DFT results

β-Si3N4 (space group P63/m), Sb on N's site, on the N site with 3 Si neighbours at a mean 1.74 Å, net spin 1 μB at charge +1 and 0 μB at charge 0 by HSE06 + one-dimensional multiphonon theory (remark: it has rearranged away from the named sites; one charge is never the lowest (negative U); other routes probably dominate; such values missed their lab check badly, and real capture can be far faster) -> direct multiphonon capture cross-section at 300 K (hole capture at charge 0) 3.4e-19 cm², direct multiphonon capture cross-section at 150 K (hole capture at charge 0) 3.7e-19 cm², direct multiphonon capture cross-section at 450 K (hole capture at charge 0) 3.9e-19 cm², direct multiphonon capture coefficient at 300 K (hole capture at charge 0) 3.9e-12 cm³/s, activation energy of the capture cross-section near 300 K (hole capture at charge 0) 0.00 eV
monoclinic HfO2 (space group P21/c), interstitial Ru, net spin 1 μB at charge +1 and 0 μB at charge 0 by HISS + one-dimensional multiphonon theory with HSE06 coupling (remark: other routes probably dominate; such values missed their lab check badly, and real capture can be far faster) -> direct multiphonon capture cross-section at 300 K (electron capture at charge +1) 7.9e-17 cm²
wurtzite gallium(III) nitride (space group P6_3mc, No. 186), Os dopant on a Ga site, total spin moment of 1 μB in the +2 charge state and 0 μB in the +1 charge state by DD-r²SCAN + one-dimensional multiphonon theory with HSE06 coupling (remark: from an extrapolated curve; other routes probably dominate; such values missed their lab check badly, and real capture can be far faster) -> direct multiphonon capture cross-section at 300 K (hole capture at charge +1) 4.8e-23 cm²
bixbyite In2O3 (space group Ia-3), Sc on In's site, on the In site with 6 O neighbours at a mean 2.19 Å, net spin 1 μB at charge +1 and 0 μB at charge 0 by HISS + one-dimensional multiphonon theory with HSE06 coupling (remark: the host also self-traps holes; from an extrapolated curve; such values missed their lab check badly, and real capture can be far faster) -> direct multiphonon capture cross-section at 300 K (hole capture at charge 0) 1.1e-15 cm²
4H-SiC (space group P63mc), interstitial B, net spin 0 μB at charge +3 and 1 μB at charge +2, in a metastable form at charge +3 by HSE06 + one-dimensional multiphonon theory (remark: from an extrapolated curve; other routes probably dominate; such values missed their lab check badly, and real capture can be far faster) -> direct multiphonon capture cross-section at 300 K (electron capture at charge +3) 1.1e-23 cm², direct multiphonon capture cross-section at 150 K (electron capture at charge +3) 1.4e-23 cm², direct multiphonon capture cross-section at 450 K (electron capture at charge +3) 2e-23 cm², direct multiphonon capture coefficient at 300 K (electron capture at charge +3) 2.1e-16 cm³/s, activation energy of the capture cross-section near 300 K (electron capture at charge +3) 0.02 eV
InGaZnO4 (space group P2/m), vacancy of Zn next to interstitial H, with its cations ordered, net spin 1 μB at charge +2 and 0 μB at charge +1 by HISS + one-dimensional multiphonon theory with HSE06 coupling (remark: the carrier changes its orbital on the way; from an extrapolated curve; depends on where the coupling is taken; such values missed their lab check badly, and real capture can be far faster) -> direct multiphonon capture cross-section at 300 K (hole capture at charge +1) 4.6e-18 cm²
α-Al2O3 (space group R-3c), S on O's site, net spin 0 μB at charge +4 and 1 μB at charge +3 by DD-r²SCAN + one-dimensional multiphonon theory with HSE06 coupling (remark: it has rearranged away from the named sites; one charge is never the lowest (negative U); an unsure charge correction; the carrier changes its orbital on the way; from an extrapolated curve; other routes probably dominate; such values missed their lab check badly, and real capture can be far faster) -> direct multiphonon capture cross-section at 300 K (electron capture at charge +4) 2.7e-23 cm²
β-gallia, Tc dopant on a Ga site, Ga site surrounded by 6 O atoms averaging 2.00 Å away, m_tot(q = +1) = 3 μB, m_tot(q = 0) = 2 μB by r²SCAN + one-dimensional multiphonon theory with HSE06 coupling (remark: from an extrapolated curve; other routes probably dominate; such values missed their lab check badly, and real capture can be far faster) -> direct multiphonon capture cross-section at 300 K (electron capture at charge +1) 1.6e-17 cm²
monoclinic zirconium oxide, Te dopant on an O site, O sublattice position coordinated by 4 Zr atoms, mean separation 2.21 Å, total spin magnetization 1 μB (charge state +3), 0 μB (charge state +2), metastable state of the +2 defect by r²SCAN + one-dimensional multiphonon theory with HSE06 coupling (remark: it has rearranged away from the named sites; one charge is never the lowest (negative U); from an extrapolated curve; other routes probably dominate; such values missed their lab check badly, and real capture can be far faster) -> direct multiphonon capture cross-section at 300 K (electron capture at charge +3) 1.9e-17 cm²
diamond cubic silicon, substitutional N, total spin moment of 1 μB in the 0 charge state and 0 μB in the -1 charge state by r²SCAN + one-dimensional multiphonon theory with HSE06 coupling (remark: from an extrapolated curve; other routes probably dominate; such values missed their lab check badly, and real capture can be far faster) -> direct multiphonon capture cross-section at 300 K (hole capture at charge -1) 5.8e-17 cm²
alpha-quartz silicon dioxide (space group P3_221, No. 154), defect pair of H in an interstitial position and a B dopant on a Si site, total spin moment of 1 μB in the -1 charge state and 0 μB in the -2 charge state by DD-r²SCAN + one-dimensional multiphonon theory with HSE06 coupling (remark: one charge is never the lowest (negative U); it has rearranged away from the named sites; the pair isn't bound at some charges; one vibration describes it poorly; the repulsion is overstated; depends on where the coupling is taken; such values missed their lab check badly, and real capture can be far faster) -> direct multiphonon capture cross-section at 300 K (electron capture at charge -1) 6.5e-18 cm²
cubic gallium(III) arsenide, missing As atom, total spin moment of 0 μB in the +1 charge state and 1 μB in the 0 charge state by HSE06 + one-dimensional multiphonon theory (remark: one charge is never the lowest (negative U); such values missed their lab check badly, and real capture can be far faster) -> direct multiphonon capture cross-section at 300 K (electron capture at charge +1) 1.3e-14 cm², direct multiphonon capture cross-section at 150 K (electron capture at charge +1) 3.4e-14 cm², direct multiphonon capture cross-section at 450 K (electron capture at charge +1) 7.5e-15 cm², direct multiphonon capture coefficient at 300 K (electron capture at charge +1) 6.2e-07 cm³/s, activation energy of the capture cross-section near 300 K (electron capture at charge +1) -0.04 eV, direct multiphonon capture cross-section at 300 K (hole capture at charge 0) 7.3e-21 cm²